Within rev-vdW-DF2, the band of the antisymmetric C-H stretch of CH3 bonded to Al (4 modes per cell) at the reacting site after the step O-H* + AlMe3 → O-AlMe2* + CH4 on amorphous InGaZnO₄ surface model (OH coverage = 6.9 nm⁻²) (1.2 nm² cell) (remark: one small patch, and a learned potential made the glass; the product may have lower forms) is found to have a mean bond distance of the stretching bonds of 1.105 angstrom. the reaction Al(N(CH3)2)3* → Al(N(CH3)2)2* + N(CH3)2* on Al-terminated RuAl(100) precovered with 1.9 acac per nm² (1.61 nm² cell, acac: acetylacetonate) was studied in harmonic transition-state theory on rev-vdW-DF2 (remark: this method missed its lab check on clean surfaces' barriers; the barrier may be far too high, as the path may not begin at the reactant's lowest pose; the layer rearranges into a higher form than its reference, and a lower one may exist; may be too fast, as any rise to the separated fragments isn't counted), where its base-10 logarithm of the forward reaction rate constant in s⁻¹ at 200 °C equals 2.6, its base-10 logarithm of the forward reaction rate constant in s⁻¹ at 300 °C equals 4.6, its base-10 logarithm of the forward reaction rate constant in s⁻¹ at 400 °C equals 6.0 and its base-10 logarithm of the reaction probability per incident gas molecule at 300 °C, if not blocked by the layer equals 0.0. Within r2SCAN ΔSCF on r2SCAN+rVV10 geometries, an N atom (bonded to 2 C and Sn; one of 3 alike) of intact adsorbed Sn(NMe2)4 on Si(100)-(2×1), with one F on each dimer atom (coverage 0.85 per nm²) (remark: its lab check passed, but had no case like this; at best metastable, as a reacted form is lower) is found to have a N 1s binding energy (referenced to the vacuum level of the adsorbate-free surface, calibrated to one measured line) of 404.44 eV. Within r²SCAN, the P_In–P_In center in zincblende InP in No. 216 (charge 0, atom: In with 4 P at 2.54 to 2.64 Å, 3.9 Å from the defect) is found to have a ground-state Bader charge of In of 0.83 e and an In Bader charge variation ΔQ with respect to the perfect lattice of 0.01 e. Within r2SCAN+rVV10 + harmonic transition-state theory on rescaled r2SCAN geometries and vibrations, Cl diffusing interstitially in Ti₂AlC in No. 194 (in the fastest direction, within the (001) plane, under 1 bar of Cl2, as if the solution stayed dilute and no compound formed) (remark: not checked against measurements; one saddle of the network is mostly a move of host atoms, with an assumed prefactor; a lower path may have been missed) is found to have a log₁₀ of the permeability Φ (atoms m⁻¹ s⁻¹) at 100 °C of -5.2, a log₁₀ of the permeability Φ (atoms m⁻¹ s⁻¹) at 400 °C of 5.2 and a log₁₀ of the permeability Φ (atoms m⁻¹ s⁻¹) at 800 °C of 10.1. Within r2SCAN+rVV10, a gain peak (mostly the antisymmetric N-H stretch of hydrogen-bonded NH2 bonded to Si) in the infrared difference spectrum (after less before, reacting groups only, field normal to the surface, 20 cm-1 line width) of the step Ru(dmbd)(CO)3 → Ru(dmbd)(CO)2* + CO (dmbd = 2,3-dimethylbutadiene) on β-Si₃N₄(0001) with 6.0 NH₂/nm² and 6.0 NH/nm² (1.5 nm² cell) (remark: such values missed their lab check in r2SCAN+rVV10; the product may have lower forms) is found to have a harmonic frequency of 3633 cm^-1. Within HSE06 on r2SCAN geometries, an O atom (bonded to 2 Ga and 1 Zn at 1.89 to 1.94 Å) in amorphous GaZnO_x (Ga/Zn = 5/1) (defect-free, quenched sample 6) (remark: such values missed their lab check; a learned potential made the glass) is found to have a ¹⁷O quadrupole coupling constant (C_Q) of 5.10 MHz. Within r²SCAN, cobalt grain-boundary diffusion along the CSL Σ5 (210)[001] symmetric tilt boundary in face-centred cubic rhodium (remark: this method missed its lab check) is found to have a segregation energy, E_seg, with respect to the most stable bulk site in Rh (negative for attraction) of -0.25 eV. Within r²SCAN, the bound B–vacancy pair, with the vacancy on the Al site, in Ta₂AlC in No. 194 (B next to 4 Al and 6 Ta) is found to have a d_min(B-Al) of 2.57 angstrom, a d_min(B-Ta) of 2.60 angstrom and a d(B–V_Al) with the vacancy at the nearest ideal Al site of 0.68 angstrom. A Sn atom (bonded to 4 N, and to Si and Ni of the surface) of intact adsorbed Sn(NMe2)4 on NiSi(010) (clean surface, Pnma indexing, b = shortest axis) (coverage 0.44 per nm²) was studied in r2SCAN ΔSCF on r2SCAN+rVV10 geometries (remark: its lab check passed, but had no case like this; the thin slab distorts; the surface is metastable, as it has a lower form; its calibration, in a metal, may not carry over; at best metastable, as a reacted form is lower), where its Sn 3d5/2 core-level binding energy relative to EF (calibrated against one experimental peak) equals 485.17 eV. the formation of Mo(PF₃)₅* and PF₃* from Mo(PF₃)₆* on molybdenum (110) precovered with NH at an areal density of 6.8 × 10¹⁴ cm⁻² (1.75 nm² cell) was studied in optB88-vdW//rev-vdW-DF2 (remark: the same calculation in rev-vdW-DF2 missed its lab check on clean surfaces' barriers; only an estimate, as no saddle converged), where its activation energy from the adsorbed reactant equals 0.95 eV and its apparent activation energy relative to the gas-phase reactant equals 0.20 eV. Within r2SCAN on HSE06 geometries, the Ge_Al–N_O center in α-Al₂O₃ in No. 167 (charge +1, spin 1/2, about C1 symmetry, nucleus: Al with 5 O at 1.82 to 2.01 Å and 1 N at 2.10 Å, 2.1 Å from the atom with the most spin) (remark: the isotropic part lacks core polarization) is found to have a ²⁷Al isotropic hyperfine coupling constant of -0.45 MHz and a ²⁷Al dipolar hyperfine coupling b (A∥ = a_iso + 2b) of 3.48 MHz. Ru(EtBz)(CHD)/O₂/H₂ thermal ALD of Ru on Ru(10-11) (doses: 10 Pa for 2 s then 100 Pa for 10 s then 100 Pa for 10 s, with 5 s purges, PhEt: ethylbenzene, chd: 1,3-cyclohexadiene) was studied in a mean-field microkinetic model on rev-vdW-DF2 (worse than guessing on published processes) (remark: this model missed its lab check; the model has no sink for the precursor's carbon, so any that stays limits growth; no sign that the precursor is stable; saturation is unsure, as dense layers rebuild the surface; rests on which adsorbates are assumed to crowd each other; the precursor may go on decomposing, so the real window may end far lower; the film may be impure), where its upper temperature limit of the ALD window (scanned from 50 to 400 °C) equals 400 °C. Within HSE06 ΔSCF, a Si atom (bonded to 3 C at 1.87 to 1.90 Å; 3.2 Å from the defect's centre; 0.8 Å into the 4H-SiC from the interface at the Si face (0001) of 4H-SiC) at an O vacancy with added H (charge 0; spin moment 1 μB; 1.6 Å into the amorphous SiO2 from the interface at the Si face (0001) of 4H-SiC) in a stack of nitrided SiO₂ layer on the basal faces of 4H-SiC (remark: atoms' shifts narrowly missed their lab check; one small model of the interface; the mean of any spin-split line; a lower structure may be missing; the frozen core made Si's shifts 12% too large in test molecules) is found to have a ΔEB(Si 2p) relative to the mean EB inside the 4H-SiC without the defect of -0.31 eV. The Nᵢ–V_Al center in Pd₂Al₃ in No. 164 (vacancy on the 2d Al site, in a hole beside the vacant site) was studied in LAK + defect scattering theory (remark: not checked against measurements; another form may be the real one; only metastable, as the same atoms are lower as a pair; another form has nearly the same energy), where its orientationally averaged specific residual resistivity (dilute limit) equals 38.3 μΩ cm per at.%. an adlayer of NH2 on Ir(100) (1.19 nm² cell) was studied in rev-vdW-DF2, where its electron work function at a surface coverage of 0.8 nm⁻² equals 5.34 eV, its average Bader charge per adsorbate at a coverage of 0.8 nm⁻² equals -0.20 e, its electron work function at a surface coverage of 3.4 nm⁻² equals 4.14 eV, its average Bader charge per adsorbate at a coverage of 3.4 nm⁻² equals -0.23 e, its electron work function at a surface coverage of 5.0 nm⁻² equals 3.50 eV and its average Bader charge per adsorbate at a coverage of 5.0 nm⁻² equals -0.26 e. Within HSE06, Pca2₁ Hf₀.₅Zr₀.₅O₂ with Sr on 6.25% and Ta on 12.5% of the cation sites (stress-free, one quasi-random Hf13Zr13Ta4Sr2O64 cell) is found to have an εr^S (static, mean) of 26.8, an ε11^S (static, a = long axis) of 21.0, a clamped static relative permittivity along b of 30.5 and a clamped static relative permittivity along the polar axis c of 28.8. perovskite BaTiO3 with 6 Ca for Ba and 6 Zr for Ti in 8 formula units (one quasi-random cell, stress-free, space group Cc, pseudocubic axes a ≤ b ≤ c) was studied in PBEsol (remark: not checked against measurements), where its unit-cell edge length a equals 3.995 angstrom, its b equals 3.995 angstrom, its lattice parameter c equals 4.029 angstrom and its volume per formula unit equals 64.30 Å3. Within binary-encounter-Bethe (BEB) theory on G0W0 levels//ωB97X-D3(BJ), gaseous Sn(OH)(Me-amd) (name: (N,N'-dimethylacetamidinato)(hydroxo)tin) (remark: not checked against measurements) is found to have a Maxwellian EII rate coefficient at kT_e = 2 eV of 9.1e-16 m³/s, a Maxwellian EII rate coefficient at kT_e = 3 eV of 5.9e-15 m³/s, a Maxwellian EII rate coefficient at kT_e = 5 eV of 3.3e-14 m³/s and a Maxwellian EII rate coefficient at kT_e = 10 eV of 1.6e-13 m³/s. Within RPBE on r2SCAN+rVV10 geometries, a shorted capacitor of polar (Pca21) Hf0.5Zr0.5O2 (001) between Mo-ended MoN(0001) electrodes (8 cation planes thick, ordered alloy, NiAs-type MoN strained to fit the film, abrupt single-domain model, polarization counted from cubic fluorite) (remark: the same calculation in HSE06 missed its lab check; the electrode is strained by up to 8.1%) is found to have an electron barrier height for polarization directed away from the interface of 1.11 eV, a Schottky barrier for electrons ΦBn (P toward the contact) of 2.03 eV, a p-type SBH (polarization away from the interface) of 3.06 eV and a hole barrier Φh at the interface with positive bound polarization charge of 2.13 eV. The Si_La–V_O center in hexagonal La₂O₃ (charge +1, at a 4-fold site of O, C1 but nearly Cs symmetry, local vibrational mode: the 3rd highest of 3, mainly a stretch of O-Si) was studied in RPBE at r2SCAN's lattice (remark: its lab check passed, but had no case like this), where its harmonic vibrational frequency equals 609 cm^-1. Within HSE06 on r2SCAN+rVV10 geometries, yttrium and tantalum co-doped tetragonal-phase Hf₀.₅Zr₀.₅O₂ (P42/nmc), at 6.25% and 6.25% of cation sites, respectively (clamped to the polar phase's (001) plane at 0% biaxial strain, in its own lowest orientation, one quasi-random Hf14Zr14Y2Ta2O64 cell) (remark: the same calculation in r2SCAN+rVV10 missed its lab check) is found to have an energy difference from the polar Pca2_1 film, E − E_film(Pca2_1) of 41.4 meV per formula unit. A Cl atom (in Cl3Zr; bonded to Zr; accepting an H bond from O; one of 3 alike) of the adsorbed product of the step O-H* + ZrCl4 → O-ZrCl3* + HCl on hydroxylated wurtzite ZnO(10-10), with 3.0 terminal OH, 3.0 bridging OH and 3.0 H2O per nm² (coverage 0.75 per nm²) was studied in r2SCAN+rVV10 (remark: the product may have lower forms), where its d(Cl–Zr) equals 2.49 angstrom, its H···acceptor distance of the hydrogen bond accepted from O equals 2.32 angstrom and its height along the surface normal, measured from the adsorbate-free slab's topmost heavy atom equals 1.0 angstrom. Pt(MeCp)Me3 adsorbed on bare Ta (110) (coverage 0.81 per nm², intact) was studied in r2SCAN+rVV10 (remark: partly dissociated, with a bond stretched by over 18%; at best metastable, as a reacted form is lower in r2SCAN+rVV10), where its adsorbate charge state from Bader charge analysis (net charge, electron gain negative) equals -1.60 e and its work function change upon adsorption equals -0.74 eV. an O vacancy with 2 N in place of 2 O beside it near the interface of amorphous HfO₂ on amorphous SiO₂ (0.3 Å into the amorphous HfO2 from interface 1) was studied in r²SCAN (remark: one site in one model; a metastable level in HSE06; involves a charge at which two N have bonded as N2 or its anion; the defect moves or rebonds away from this site; a nearby site is lower; a lower state of another sort isn't counted; includes a wider rearrangement of the stack; an unsure charge correction; the same calculation in HSE06 missed its lab check), where its ε(+4/+3) − E_VBM, a-HfO₂ equals 4.03 eV. Within LAK on r2SCAN geometries, an O atom (bonded to 2 In and 2 Zn; 3.77 Å from the defect) at an O vacancy (charge +2; the missing O was bonded to 1 In and 3 Zn; nearest metals Zn at 2.2 Å, In at 2.2 Å, Zn at 2.3 Å, Zn at 2.3 Å and In at 2.8 Å) in In-Ga-Zn oxide (amorphous, 5:1:3 metal atomic ratio) (remark: such values missed their lab check; a learned potential made the glass; the sign means little, as η is near 1) is found to have a ¹⁷O quadrupole coupling constant (C_Q) of -1.65 MHz. an added chlorine atom in amorphous Ir₄₅Ta₅₅ (in one cell, at the most stable site, with nearby atoms Ta 2.41, Ta 2.43, Ta 2.44, Ta 2.55, Ta 2.67 Å away, without zero-point energy) was studied in PBEsol on rescaled r2SCAN geometries (remark: not checked against measurements; a site's energy may be too low, if the glass itself settled; a most stable site has a host atom moved to another place, and a lower one may have been missed; a learned potential made the glass), where its solution energy E_sol at the lowest-energy site (per atom, referenced to Cl₂ gas) equals 0.69 eV. Within r²SCAN, the N_O–Zn_Sn center in rutile SnO₂ (charge +2, C1 symmetry, further mode above the host's phonon bands: the 2nd highest of 2, largest on an O with 3 Sn as neighbours) is found to have a harmonic vibrational frequency of 790 cm^-1. Within HSE06, a Si vacancy with added H near the interface of SiO2 on Si0.75Ge0.25(001) strained to Si (0.9 Å into the Si0.75Ge0.25 from interface 1) (remark: one site in one model; shallow levels aren't counted; the passivant doesn't stay bonded at the defect; the defect moves or rebonds away from this site; includes a wider rearrangement of the stack) is found to have a most stable defect charge state with the Fermi energy at the valence-band maximum of Si₀.₇₅Ge₀.₂₅ of 0.00 e and a q (EF at Si₀.₇₅Ge₀.₂₅ CBM) of -1 e. Within RPBE//r2SCAN+rVV10, the reaction MgCl2(NMe3)2* + 2 H* (on O) → Mg vacancy holding 2 H + MgCl2(NMe3)2(g) at a top Mg atom (originally bonded to 5 O) on MgO (100) surface, no adsorbates (1.41 nm² cell) (remark: not checked against measurements; a state may be metastable) is found to have an etch product desorption energy of 0.01 eV. Within RPBE on r2SCAN geometries, Mg on Ti's site in amorphous Ti42C17N41 (mean over sites) (remark: not checked against measurements; a learned potential made the glass; only 2 sites gave a value; sites were chosen for an easy hop of the host's atom) is found to have an E_bind to an adjacent Ti vacancy (> 0 for attraction) of 0.38 eV and an excess activation energy of vacancy-mediated hopping over Ti's own (hop barrier difference less vacancy binding) of -1.49 eV. Within PBEsol on r2SCAN geometries, Pt diffusing interstitially in Pd₂Si in No. 189 (remark: not checked against measurements) is found to have an energy of the true interstitial relative to the lowest-energy configuration, in which it occupies a host site of 0.07 eV.